First-principles data

NbW8 (I4/mmm), -1.5% biaxial strain in the (001) plane by OFR2 -> theoretical E_gap 0.00 eV
ZrSn2S6 (P-3m1) by r2SCAN+D3(BJ) -> bulk modulus 37 GPa
LiBiSi2O6 (R3) by DFT (r2SCAN) -> average electron effective mass 0.33 m_e
ordered Cd0.25Hg0.75S0.25Te0.75 (Pmm2) by LAK -> optical reflectance for 589 nm light 35.31 %, n at 589 nm 3.532, imaginary part of the refractive index at 589 nm 1.140, n at 193 nm 1.775, imaginary part of the refractive index at 193 nm 1.993
PtPd2Tl (P4/mmm), +1.6% biaxial strain in the (001) plane by MS-B86bl -> mean density of states in a window of roughly ±0.2 eV centred on E_F 0.804 states/eV per atom, mean Fermi velocity ⟨v_F⟩ 3.412 10⁵ m/s
Co2Pt7 (Fmmm) by DFT (PBEsol) -> mean density of states in a window of roughly ±0.2 eV centred on E_F 1.031 states/eV per atom, spin polarization near the Fermi level -34.48 %, modulus of rigidity (Hill average) 108.9 GPa, VRH Young's modulus 288.1 GPa, maximum spin magnetic moment on a single atom 2.060 Bohr magnetons, polycrystalline Poisson's ratio ν (Hill average) 0.323
Ni7Si (Fm-3m), uniaxial [111] strain of +2.4%, laterally clamped by DFT (r2SCAN) -> magnetic moment per atom 0.46 μ_B/atom
CoPdSi (P4/nmm), with the lattice vectors of PdPtSi by DFT (PBEsol) -> mean density of states in a window of roughly ±0.2 eV centred on E_F 0.623 states/eV per atom
Zr2W3Ni (C2), 8 GPa by DFT (PBEsol) (remark: doubtful: the cells may differ in a second way, such as a distortion that only some of them made, so their differences needn't come from the stated change) -> mean bond length between the Zr site and its 12 nearest neighbours 2.890 Å
NbIrCu4 (F-43m) by hybrid DFT (HSE06) -> lowest zone-centre optic mode frequency (negative when imaginary) 87.42 cm-1
NiAuSn8 (C222), (001) plane strained biaxially by -1% by DFT (r2SCAN) -> mean density of states in a window of roughly ±0.2 eV centred on E_F 0.367 states/eV per atom, half-trace of the in-plane stress tensor (compression negative) -1.486 GPa
Ba2IrPtSe6 (Fm-3m) by DFT (r2SCAN) -> V/N 25.7 Å^3/atom
CoSnCl6 (R-3) by N12 -> V/N 22.8 Å^3/atom
YScGaN3 (Imm2) by PET-MAD-S 1.6+D3(BJ) (machine-learned potential) -> formation enthalpy -1.44 eV/atom
In4N2AsSb (Pmm2) by TM -> formation enthalpy 0.20 eV/atom
MgCd2Sn2S5 (R-3m) by DFT (LDA) (remark: doubtful: it includes the strain energy of another functional's geometry) -> formation enthalpy -0.73 eV/atom
C6H18Cl4P2Si (P21/c), at 2 GPa by TASK (remark: doubtful) -> average electron effective mass 2.15 m_e
ScBi3Ru2O9 (C2/m) by DFT (PBEsol) -> magnetic moment per atom 0.13 μ_B/atom
Mg2In4AlZnSn4 (I222), (010)-plane biaxial strain: -1.5%, cell clamped out of plane by r2SCAN+D3(BJ)+SOC -> theoretical E_gap 0.00 eV
RuPd2NiSi4 (Pm), uniaxial strain ∥ [010]: +1% by r2SCAN+rVV10 -> mean density of states in a window of roughly ±0.2 eV centred on E_F 0.229 states/eV per atom
C2H8CdI2N4S2 (P2_1/c) by r2SCAN+D3(BJ) -> average electron effective mass 1.11 m_e
ordered Cs1.5Rb0.5Se (Fmmm) by DFT (LDA) (remark: doubtful: it includes the strain energy of another functional's geometry) -> formation enthalpy -1.07 eV/atom
MoCo3Si4 (R3), (10-10) plane strained biaxially by -3% by MACE-MPA-0 (machine-learned potential) -> V/N 11.4 Å^3/atom
L21 HfCo2Sn by WC -> theoretical E_gap 0.00 eV
CsAlSe2 (Immm), 8 GPa by revTPSS -> V/N 25.8 Å^3/atom
NiAs-type IrSn (P6_3/mmc), (11-20) plane strained biaxially by -0.75% by DFT (r2SCAN) -> unit-cell edge length a 3.980 Å, c-axis lattice parameter 5.600 Å, volumetric mass density 13.33 g cm⁻³, mean distance to the closest neighbouring atom 2.696 Å, distance from iridium to the closest atom in its first coordination shell 2.696 Å, first-shell Ir bond distance (max.) 2.800 Å [measured: unstrained IrSn (NiAs type, P63/mmc): a = 3.988, c = 5.567 Å (298 K)]
Ti2NbRu3 (Amm2) by PET-OMat-S (machine-learned potential) -> V/N 15.4 Å^3/atom
ordered Ga0.625Al0.375Se0.875S0.125 (P3m1), 1.5 GPa by MACE-MPA-0+D3(BJ) (machine-learned potential) -> V/N 23.6 Å^3/atom
C7H4Br2O (P2_1/m) by r2SCAN+D3(BJ) -> average electron effective mass 6.14 m_e
Cu2MoO4 (C2/c) by BEEF-vdW (remark: doubtful: it includes the strain energy of another functional's geometry) -> formation enthalpy -1.32 eV/atom
YSc2Hf3N6 (C2/m) by DFT (PBEsol) -> V/N 11.7 Å^3/atom
Ti2BiSb3 (Fmm2) by DFT (PBEsol) -> V/N 21.6 Å^3/atom